Simulation summary

Q: What does RPBE//PBE0-D3(BJ) give for the gas-phase reaction Ti(C6H6)2 → Ti(C6H6) + C6H6 (remark: not checked against measurements; a ground state's spin is unsure)?
A: The reaction enthalpy at 298 K is 250.6 kJ/mol.

Task: estimate the rev-vdW-DF2 result for an ordered monolayer of the thiol C18H38S (R-SH → RS* + H*, R = octadecyl, H* on a surface anion) on adsorbate-free monoclinic HfO2(001) surface (molecular coverage 3.79 nm⁻², 1 per periodic cell) (remark: not checked against measurements).
Answer: reaction energy per molecule (from the uncoated surface and the gas, negative if favourable) -3.01 eV and reaction energy per area (from the uncoated surface and the gas, negative if favourable) -11.4 eV/nm²

Task: estimate the PBEsol result for adsorbed N* on the (0001) facet of ruthenium (Ru) (P63/mmc) (close-packed type A step with a fourfold microfacet, unreconstructed (01-19) vicinal slab, step types alternating between A and B, terraces of mean width 10.5 Å, 8.1 Å of step length per N atom, step-bound N in 1-fold coordination with step-edge Ru) (remark: not checked against measurements; on a coarse k-mesh; may be a saddle).
Answer: energy above its best site at the step 1.69 eV

Q: What does rev-vdW-DF2 give for an interstitial H atom just below the stepped (211) surface of iridium (areal hydrogen concentration 1.4 nm⁻², lowest-energy configuration with the atom 2.15–4.3 Å below the surface) (remark: this method missed its lab check on pure metals)?
A: The absorption energy (H taken from gaseous ½ H2, negative if exothermic) is 1.04 eV and the energy relative to H on the surface is 1.80 eV.

Task: estimate the LDA on r²SCAN+rVV10 geometries result for a free-standing (-111) film of 3 cation layers cut from monoclinic (P21/c) Hf0.5Zr0.5O2 (Hf and Zr in alternate planes, with 4 H2O taken up on each face per 44 Å² cell) (remark: not checked against measurements; some molecules are loosely bound and turn easily; sensitive to the arrangement of H).
Answer: magnitude of the difference between its faces' vacuum levels 0.01 eV

Q: What does HSE06 give for a substitutional B impurity at the F site in trigonal yttrium oxyfluoride?
A: The highest stable charge is 4 e.

Q: What does r²SCAN+rVV10 give for a 3-layer stack of BN in Ab Ba Ab stacking (stacking order: bottom → top, anions: uppercase) (remark: not checked against measurements)?
A: The share of the conduction band minimum on layer 2 from the bottom is 54 % and the share of the conduction band minimum on layer 3 from the bottom is 23 %.

Q: What does TASK give for SrCu2Ga (R-3m) (remark: not checked against measurements)?
A: The ballistic conductance per area (across the (0001) plane) is 0.180 ×10¹⁵ S/m², the ballistic conductance per area (across the (10-10) plane) is 0.735 ×10¹⁵ S/m², the ballistic conductance per area (across the (11-20) plane) is 0.722 ×10¹⁵ S/m², the ballistic conductance per area (across the (10-11) plane) is 0.715 ×10¹⁵ S/m² and the ballistic conductance per area (mean over all planes) is 0.590 ×10¹⁵ S/m².

Q: What does PBEsol give for Cu diffusing interstitially in bixbyite indium oxide (Ia-3) (path: the lowest for long-range travel, charge +2) (remark: a rival form or path lies close; not checked against measurements)?
A: The migration volume (positive if pressure raises the barrier) is 4.7 Å³.

Task: estimate the r2SCAN result for an O atom (bonded to 3 In and 1 Zn; to 3 In without the defect; 3.58 Å from the defect) at interstitial H (charge -1; as H on metal; nearest metals Zn at 1.7 Å, In at 1.9 Å, In at 2.9 Å, Zn at 3.1 Å and In at 3.5 Å) in amorphous multicomponent oxide with In, Ga and Zn cations in a mole ratio of 5:1:3 (remark: not checked against measurements; a learned potential made the glass; usually not the lowest form at this charge; includes a lasting rearrangement of the glass; without the cell's charged background, about 0.2 eV higher per unit of positive charge; with the core hole its sign may differ).
Answer: initial-state O 1s binding-energy shift (relative to its element's mean in the defect-free film) -0.11 eV and initial-state O 1s binding-energy shift (relative to the same atom without the defect) 0.14 eV

Q: What does r2SCAN give for an In atom (bonded to 5 O; 3.69 Å from the defect) at an O vacancy holding one H (charge -1; as H on metal; the missing O was bonded to 2 In and 1 Zn; nearest metals Ga at 1.1 Å, Zn at 1.8 Å, Zn at 2.0 Å, In at 3.3 Å and Zn at 3.4 Å) in amorphous multicomponent oxide with In, Ga and Zn cations in a mole ratio of 3:1:1 (remark: such values missed their lab check, which had only other elements; a learned potential made the glass; it may ionize in a larger cell; metals trap two of the electrons, and in HSE06 such forms are almost never as stable as charge +1)?
A: The quadrupole coupling C_Q of ¹¹⁵In is -285 MHz and the field-gradient asymmetry η is 0.53.

Q: What does RPBE//rev-vdW-DF2 give for the reaction Pt(CH3)2(cod)* + H* → Pt(CH3)(cod)* + CH4* on Si-terminated PtSi(011) (axes b < a < c) (cod: 1,5-cyclooctadiene) (remark: this method puts whole depositions too far uphill)?
A: The reaction energy (each species adsorbed separately) is -0.67 eV.

Task: estimate the r²SCAN+rVV10 on r²SCAN geometries result for amorphous Al2O3 with one added Zn atom (+2 charge state, Fermi level at the middle of the gap, averaged over supercells using the most stable site in each) (remark: not checked against measurements; a learned potential made the glass).
Answer: solution energy (against bulk Zn) 0.50 eV and solution energy (against a free Zn atom) -1.19 eV

Q: What does B3LYP-D4/C-PCM give for the transition state in the aqueous cleavage of the Zr-N bond of Zr(OH)3-NH2 (a cluster model of the oxidised surface of a nitride of Zr) by OH⁻ (3 further explicit waters, etchant at 1 mol/L, hydrolysis; at this point: Zr-N breaks)?
A: The Zr-N distance (bond to the leaving group) is 3.063 Å and the magnitude of the imaginary frequency is 109 cm-1.

Q: What does r²SCAN+rVV10 give for atomic H adsorbed on bare rutile GeO2(110) (0.93 adsorbates per nm²) (remark: a self-trapped state could be lower; the gap nearly closes, so it's sensitive to the cell and method)?
A: The net Bader charge on the adsorbate is 0.62 e, the vacuum level shift on adsorption is -0.97 eV and the magnitude of the adsorbate's Hirshfeld spin moment is 0.00 μB.

Q: What does r²SCAN with HSE06 band edges give for interstitial Cl in MgAl2O4 spinel (Fd-3m) (remark: a lower state may be missing; a further charge may be stable; the guest may have taken a host atom's site)?
A: The lowest stable charge is -1 e.

Task: estimate the HSE06//r²SCAN+rVV10 result for initially unpassivated AlN(10-10) with fluorine adsorbed to an areal density of 2.2 atoms/nm² (0.93 nm² supercell).
Answer: shift of the vacuum level from the unmodified surface (against the potential deep in the slab) 1.19 eV

Q: What does CCSD(T)//ωB97X-D3(BJ) give for the I-loss channel forming CCl2Br⁻ in DEA to gaseous CCl2BrI (remark: not checked against measurements)?
A: The thermochemical threshold energy at 0 K is -0.55 eV.

Task: estimate the rev-vdW-DF2 result for the reaction NH* → H* + N* on Al/Ir-terminated IrAl(110) (remark: not checked against measurements).
Answer: reaction energy (each species adsorbed separately) 0.40 eV

Task: estimate the HSE06 result for a Hf atom (bonded to 6 O at 2.02 to 2.32 Å and 1 Hf at 3.73 Å; 2.1 Å from the defect's centre; 1.4 Å into the monoclinic HfO2 from the interface) at an O vacancy (charge 0; 1.8 Å into the monoclinic HfO2 from the interface) in a stack of monoclinic HfO2(001) slab supported on non-crystalline SiO2 (remark: one small model of the interface).
Answer: intrinsic-atomic-orbital (IAO) charge of Hf (ground state) 1.35 e

Task: estimate the r²SCAN + T-matrix and Boltzmann transport result for interstitial Mo in diamond cubic Si (Fd-3m) (neutral, 1e20 defects/cm³) (remark: this method missed its lab check).
Answer: lattice thermal conductivity at 300 K (free paths limited by boundaries to 20 nm) 11.8 W/(m K), lattice thermal conductivity at 300 K (free paths limited by boundaries to 100 nm) 21.0 W/(m K) and lattice thermal conductivity at 300 K (free paths limited by boundaries to 1000 nm) 33.2 W/(m K)

Task: estimate the r2SCAN result for a free-standing wire, 1.21 nm across and running along [100], of rhodium (Rh) (Fm-3m) (32-atom repeat unit, axial transport at 300 K, atomic-sphere projection) (remark: magnetic here, unlike the bulk, perhaps spuriously; functionals differ widely on its moments).
Answer: share of the ballistic conductance (on the undercoordinated atoms) 66.0 %

Q: What does ωB97X-D3(BJ) give for gaseous TaCl4 (name: tantalum tetrachloride)?
A: The zero-point energy is 0.133 eV, the lowest harmonic wavenumber is 72 cm-1 and the highest harmonic wavenumber is 417 cm-1.

Q: What does RPBE//r²SCAN+rVV10 give for the reaction SnH2* → Sn* + H2(g) (elimination from an adsorbed fragment; the group's H leaves with one of its own H atoms) bridging neighbouring atoms of two dimers in one row (Ge and Ge) on otherwise clean Si(001)-2×1, with its top layer of Ge (2.36 nm² cell) (remark: not checked against measurements; the surface rearranged as it relaxed)?
A: The activation barrier (from the start of the path) is 0.84 eV and the reverse barrier (from the adsorbed products) is 1.10 eV.